Calculated properties

InPbAsI2 in P-6m2 by optB88-vdW => formation energy from the elements -0.45 eV/atom
Co4InAl intermetallic in P-6m2 by PET-OMat-S (machine-learned potential) => formation energy from the elements 0.09 eV/atom
Zn3SSe2 in Immm by GGA-PBEsol => formation energy from the elements -0.45 eV/atom
TiWO4 in I-4m2 by rev-vdW-DF2 => formation energy from the elements -2.58 eV/atom
IrCo2Ni intermetallic in Pmm2 by GGA-PBE => formation energy from the elements 0.02 eV/atom
TlGaSeTe in C2 by MACE-MPA-0 (machine-learned potential) => formation energy from the elements -0.32 eV/atom
WTa3S7Se in P3m1 by PBE+D3(BJ) => formation energy from the elements -1.05 eV/atom
Al2B2N3Sb in Cm by GGA-PBEsol => formation energy from the elements -0.53 eV/atom